First-principles data

Crystal, Symmetry, System, Functional, Remark, Atomic volume [Å³/atom]
Al3P2As, "P3m1, No. 156", +1.5% equibiaxial strain in (10-10), GFN1-xTB (tight binding), -, 21.9
NbSeS, P-6m2, -, rev-vdW-DF2, -, 21.2
Ta3W2C5 (tantalum tungsten carbide), "Immm, No. 71", -0.5% equibiaxial strain in (001), DFT (PBE), -, 10.8
intermetallic PtNiAl2, "Pmn2_1, No. 31", -2% equibiaxial strain in (100), DFT (PBEsol), -, 13.3
intermetallic Ti6Co3Al7, "Pmm2, No. 25", at 10 GPa, MACE-MPA-0 (machine-learned potential), -, 13.8
ZrGeSi4N8, "R3m, No. 160", -, GFN1-xTB (tight binding), -, 9.7
ZrCr2Nb2N5 (zirconium chromium niobium nitride), "Imm2, No. 44", -, PET-OMat-S (machine-learned potential), not the ground state, 10.5
ScMnNi2P2, Pmn21, +3% biaxial strain in the (001) plane, DFT (PBEsol), -, 12.9